Computed values

Formula, Symmetry, Case, Functional, Remark, Result
gaseous NCl2⁻, -, "triplet, in loosely held pieces, anion of: nitrogen dichloride", ωB97X-D3(BJ), -, "ω_1 (harmonic, 4 modes in ascending order) 110 1/cm; ω_2 (harmonic, 4 modes in ascending order) 111 1/cm; ω_3 (harmonic, 4 modes in ascending order) 123 1/cm; ω_4 (harmonic, 4 modes in ascending order) 891 1/cm"
bare Ru(0001) surface, -, "band of the rock of CH3 bonded to N (the 2nd highest in wavenumber of 3 such; one mode per cell) at the reacting site before the step NMe2* + H* → HNMe2 (earlier: HNMe2 dissociates at a bond to H), 1.0 nm² cell", rev-vdW-DF2, such values missed their lab check in r2SCAN+rVV10, harmonic frequency ω 1082 1/cm
alpha-quartz SiO2, P3221, "B on Si's site next to interstitial F, charge -1, C1 symmetry, local vibrational mode: the highest of 4, mainly a stretch of O-B", RPBE at r²SCAN's lattice, "its lab check passed, but had no case like this", harmonic frequency ω 1333 1/cm
"chlorinated α-Al2O3(0001), with 5.1 terminal Cl and 5.1 bridging OH per nm²", -, "band of the bend of OH bonded to three Al (the higher in wavenumber of 2 such; 7 modes per cell), 1.4 nm² cell", rev-vdW-DF2, such values missed their lab check in r2SCAN+rVV10, harmonic vibrational frequency (intensity-weighted average) 1063 1/cm
"hydroxylated monoclinic HfO2(-111), with 2.3 terminal OH and 2.3 bridging OH per nm²", -, "band of the bend of CH bonded to two C (the 4th highest in wavenumber of 9 such; 2 modes per cell) at the reacting site after the step OH* + aniline → NHPh* + H2O, 1.3 nm² cell", rev-vdW-DF2, such values missed their lab check in r2SCAN+rVV10; the product may have lower forms, harmonic vibrational frequency (intensity-weighted average) 1158 1/cm
ZnGaInO4, P2/m, "Vac(O)-Si(Ga) complex, Ga and Zn ordered in rows, charge +1, C1 but nearly Cs symmetry, local vibrational mode: the highest of 4, mainly a stretch of O-Si", RPBE at r²SCAN's lattice, "its lab check passed, but had no case like this", harmonic frequency ω 904 1/cm
H/Si(100)-(2×1) at 1 ML coverage (one H on each dimerized Si), -, "band of the N-C stretch of CH2 bonded to C and N (mixed with the rock of CH3 bonded to C; C-C stretch of CH3 bonded to C; the lower in wavenumber of 2 such; one mode per cell) at the reacting site after the step Si-H* + Hf(NEtMe)4 → Si-Hf(NEtMe)3* + HNEtMe, 1.2 nm² cell", rev-vdW-DF2, the product may have lower forms, harmonic frequency ω 853 1/cm
β-Si3N4(0001) with 6.0 NH2 and 6.0 NH per nm², -, "band of the symmetric C-H stretch of CH3 bonded to C (mixed with the antisymmetric C-H stretch of CH3 bonded to O; 2 modes per cell) at the reacting site after the step N-H* + Hf(MeCp)2Me(OMe) → N-Hf(MeCp)2(OMe)* + CH4, 1.5 nm² cell", PBEsol, such values missed their lab check in r2SCAN+rVV10; the product may have lower forms, harmonic vibrational frequency (intensity-weighted average) 2945 1/cm
4H-SiC, -, "N(i)-N(i) complex, 4H polytype, charge 0, C1 symmetry, local vibrational mode: the highest of 5 found about its light atoms, shared by the defect's N and N", RPBE at r²SCAN's lattice, -, harmonic frequency ω 1305 1/cm
gaseous Hf(SH)⁺, -, "singlet, cation of: (sulfanyl)hafnium", ωB97X-D3(BJ), -, "ω_1 (harmonic, 3 modes in ascending order) 315 1/cm; ω_2 (harmonic, 3 modes in ascending order) 492 1/cm; ω_3 (harmonic, 3 modes in ascending order) 2606 1/cm"
"otherwise H-covered Ge(001)-2×1, with its top layer of Si", -, "band of the scissor of SiH2 bonded to two Ge (one mode per cell) at the reacting site before the step Cl* + H* → HCl(g) (with both atoms from the first of two neighbouring top atoms that aren't dimerised (SiH-Cl and SiH-H); each site atom also has an outer H), 2.6 nm² cell", r²SCAN+rVV10, -, harmonic frequency ω 904 1/cm; ω_harm (D in place of H) 653 1/cm
HfZrO4, Pc, "Ga on Hf's site next to interstitial H, polar orthorhombic phase, Hf and Zr in alternate (001) planes, charge -2, C1 symmetry, local vibrational mode: the 3rd highest of 3", PBEsol at r²SCAN's lattice, the structure may be metastable in r2SCAN, harmonic frequency ω 1053 1/cm
bixbyite In2O3, -, "O(i), charge +2, C1 symmetry, local vibrational mode: the 2nd highest of 2, an asymmetric O-O-O stretch", PBEsol at r²SCAN's lattice, "its lab check passed, but had no case like this", harmonic frequency ω 743 1/cm
(3 OH + H2O)/GaN(0001) with one adsorbate atop every surface Ga, -, "band of the torsion of OH bonded to Ga (the 4th highest in wavenumber of 4 such; one mode per cell), 1.0 nm² cell", rev-vdW-DF2, the slab has an unscreened polarization field, harmonic frequency ω 405 1/cm